Calculated properties

## HgBeTe₂ in I-42d, no. 122
r2SCAN results
magnetization M: 0.00 μB/atom